## BaSrPb₂O₆ (I4̄2m, #121)
HSE06 results
volume: 15.0 Å³ per atom